Computed values

Rh3AsP [#24] by PET-OMat-S (machine-learned potential) -> volume 14.9 Å³ per atom
NiPtAl2 [#119] by hybrid DFT (HSE06) -> volume 13.2 Å³ per atom